Calculated properties

Within LAK on r2SCAN geometries, an O atom (bonded to 4 In; 3.17 Å from the defect) at an O vacancy holding one H (charge +1; as H on metal; the missing O was bonded to 4 In; nearest metals In at 1.9 Å, In at 2.3 Å, In at 2.3 Å, In at 2.4 Å and In at 3.8 Å) in amorphous 5:1:6 indium-gallium-zinc oxide (remark: such values missed their lab check; a learned potential made the glass; the sign means little, as η is near 1) is found to have an oxygen-17 quadrupolar coupling C_Q of -1.39 MHz.
Within r²SCAN, an O atom (bonded to 3 Ga; 3.58 Å from the defect) at interstitial H (charge -1; as a hydroxyl; nearest metals Ga at 2.3 Å, Zn at 2.5 Å, Ga at 2.8 Å, Zn at 2.8 Å and Ga at 2.9 Å) in amorphous 1:3:2 indium-gallium-zinc oxide (remark: such values missed their lab check; a learned potential made the glass; metals trap two of the electrons, and in HSE06 such forms are almost never as stable as charge +1; the sign means little, as η is near 1) is found to have an oxygen-17 quadrupolar coupling C_Q of 3.73 MHz and an electric field gradient asymmetry parameter of 0.92.